Simulation summary

formula	symmetry	system	expt.	functional	remark	IP [eV]
InTe	R3m	sheet, 2 layers	-	r2SCAN+D3(BJ)	-	5.22
(0001) corundum-type In2O3 surface	-	9.7 Å thick film	In2O3 (Ia-3): ionisation energy = 8.15 eV	GGA-PBEsol	-	6.62
(0001) β-Si3N4 surface	-	7.3 Å thick film	-	SCAN	-	6.02
BiSnSbS4	R3m, No. 160	2D form, 2-layer slab	-	rev-vdW-DF2	doubtful	6.08
(010) Ag2Na3Cl5 surface	Immm, No. 71	8.3 Å thick film	-	GGA-PBEsol	-	5.13
(010) ordered Ga0.25Al0.75As0.75Sb0.25 surface	Cm, No. 8	4.1 Å thick film	-	PBE+D3(BJ)	-	5.45
(100) Hf4CP4 surface	I4/mmm, No. 139	9.1 Å thick film	-	GGA-PBEsol	-	4.51
ordered InTe0.5Se0.25S0.25	Pm, No. 6	2D form, 2-layer slab	-	revPBE+D3(BJ)	-	5.18
(100) CuBiSeO surface	P4/nmm, No. 129	4.0 Å thick film	-	GGA-PBE	-	3.92
(10-10) AlN surface	-	10.8 Å thick film	AlN (P63mc): ionisation energy = 9.5 eV (air-exposed epitaxial film, unchanged after sputter and anneal, synchrotron ARUPS)	TPSS	-	5.64
BiScSb2Se2Te4	-	2D form	-	r2SCAN+rVV10	-	5.45
(100) ordered CdS0.5Se0.5 surface	P4/nmm, No. 129	8.0 Å thick film	-	r2SCAN meta-GGA	-	5.60